2H-Al2GaInN4 (thickness 16 µm, doping 2e15 cm⁻³) by PBE bands corrected to HSE06 with PBE electron-phonon scattering, in an energy-diffusion equation => field at which the electron impact ionization coefficient reaches 10⁴ cm⁻¹ 3.96 MV/cm
10 µm of 3C-AlGaN2, doped to 1e16 cm⁻³ by PBE bands corrected to HSE06 with PBE electron-phonon scattering, in an energy-diffusion equation => field at which the electron impact ionization coefficient reaches 10⁴ cm⁻¹ 3.75 MV/cm
20 um 3C-C with 4E15/cm3 doping by PBE bands corrected to HSE06 with PBE electron-phonon scattering, in an energy-diffusion equation => field at which the electron impact ionization coefficient reaches 10⁴ cm⁻¹ 5.22 MV/cm